First-principles data

r2SCAN run on AlGaScY (F-43m) finished: mean Bader basin volume (Y) = 16.8 Å³, mean Bader basin volume (Sc) = 13.2 Å³, mean Bader basin volume (Ga) = 26.8 Å³, mean Bader basin volume (Al) = 27.4 Å³